DFT results

Al4PAs2Sb (Pmm2, No. 25), biaxial ε∥ = +2%, (001) plane by LDA => theoretical energy gap 0.7 eV
HfPtS2Te2 (Cm) by PBE => N(E) within ~0.4 eV of EF 0.219 states/eV per atom
Pd2Ni6Ge7Si (Pm), +0.5% biaxial strain in the (001) plane by AM05 => N(E) within ~0.4 eV of EF 0.312 states/eV per atom
Sc2InAl3Mg3O12 (Cm) by r2SCAN => conduction-band effective mass 0.43 m_0